{"formula": "TiAl(101) on TaN(110) (rock salt structure)", "xc": "r2SCAN+rVV10", "interfacial distance [Å]": 2.07}
{"formula": "crystalline HfNbN₂/a-Al₂O₃, interfacial oxygen 7 nm⁻²", "xc": "r2SCAN", "remark": "a learned potential made the glass", "work function Φ of the detached electrode [eV]": 5.276}
{"formula": "Ge/GaAs₁₋ₓPₓ (x = 0.0625) heterojunction, coherently strained to (110)-oriented Ge", "xc": "HSE06 with spin–orbit coupling", "remark": "this method failed a lab check: barrier for electrons", "conduction band offset of GaAs₀.₉₃₇₅P₀.₀₆₂₅ with respect to Ge [eV]": 0.032}
{"formula": "film of AuSn on AlP(001)", "xc": "r2SCAN with HSE06 band edges", "remark": "this method failed its lab check", "electron injection barrier [eV]": 0.75, "hole injection barrier [eV]": 1.50}
{"formula": "SiGe₃/a-Ba₂Sc₂O₅ interface", "xc": "r2SCAN with hybrid band edges", "remark": "a learned potential made the glass; this method failed its lab check", "conduction band offset of Ba₂Sc₂O₅ with respect to SiGe₃ [eV]": 2.012, "valence band offset of SiGe₃ with respect to Ba₂Sc₂O₅ [eV]": 1.912}
{"formula": "crystalline Nb₃VN₄/a-HfO₂, interfacial oxygen 7 nm⁻²", "xc": "r2SCAN", "remark": "a learned potential made the glass; this method failed its lab check", "Φm,eff [eV]": 5.179}
{"formula": "C2/m HgCdO2(11-1) on P-3m1 La2O3(0001)", "xc": "r2SCAN+rVV10", "work of separation [J/m2]": 0.88, "minimum atom–atom distance between film and substrate [Å]": 2.27, "interface dipole Δ [eV]": -0.12}
{"formula": "AlInP₂(100) [zincblende (110)]/AlInAs₂(100) [zincblende (110)] heterointerface", "xc": "r2SCAN+rVV10 with HSE06 band edges", "remark": "not checked against measurements", "valence band offset of AlInP₂ with respect to AlInAs₂ [eV]": -0.59, "conduction band offset of AlInP₂ with respect to AlInAs₂ [eV]": 0.20}